Ru (P63/mmc), interstitial N; PBEsol + defect scattering theory; residual resistivity in the dilute limit (averaged over directions) 4.75 μΩ cm per at.%
low quartz (SiO2), B interstitial defect; G₀W₀@r2SCAN + r2SCAN relaxation energies (remark: a lower state may be missing; the host's gap may be too narrow; not converged with the cell's size; not checked against measurements); transition level above valence band (+1/-1) 5.91 eV; transition level above valence band (-1/-2) 8.72 eV
isolated system of one neutral carbon atom and one neutral neon atom, μ < 0 if Ne is δ−, lowest-energy electronic solution found; scalar-relativistic r2SCAN; dipole moment (1.3 Å apart) 3.31 D; dipole moment (1.4 Å apart) 2.83 D; dipole moment (1.5 Å apart) 2.37 D; dipole moment (1.6 Å apart) 1.94 D; dipole moment (1.8 Å apart) 1.26 D; dipole moment (2 Å apart) 0.78 D
gas-phase reaction WF5(OH) → WF5 + OH; PBE0-D3(BJ); W-O distance to the leaving ligand in the reactant 1.835 Å; total Wiberg-Mayer bond order to the leaving ligand 1.06; relaxed force constant of the bond that breaks 411 N/m; Bader charge on the leaving ligand in the reactant -0.46 e; electronic dissociation energy to unrelaxed fragments 512 kJ/mol
La–Al co-doped polar o-phase ZrO2 (Pca2_1) with La on 3.12% and Al on 3.12% of cation sites, compensated by vacancies on 1.56% of O sites, zero stress, one Zr30LaAlO63 special quasirandom structure (SQS); r2SCAN meta-GGA (remark: not checked against measurements); Hill bulk modulus 186 GPa; Hill shear modulus 99 GPa
the gas-phase ligand exchange ZrCl4 + Zn(C2H5)2 → Zr(C2H5)Cl3 + Zn(C2H5)Cl; PBE0-D3(BJ)//ωB97X-D3(BJ) (remark: not checked against measurements); reaction enthalpy at 298 K 17.9 kJ/mol
amorphous Al2O3 with 7.2 OH/nm², reaction O-H* + Ru(EtCp)(dmpd) → O-Ru(EtCp)* + Hdmpd (Ru(EtCp)(dmpd) = (2,4-dimethylpentadienyl)(ethylcyclopentadienyl)ruthenium), A = 1.11 nm² per cell; r2SCAN+rVV10 (remark: one patch of a glass that a learned potential made; the slab has a lower form); length of the new Ru-O bond in the product 2.06 Å
gas-phase reaction AlH2I → AlH2 + I; RPBE//PBE0-D3(BJ) (remark: not checked against measurements); reaction enthalpy at 298 K 317.6 kJ/mol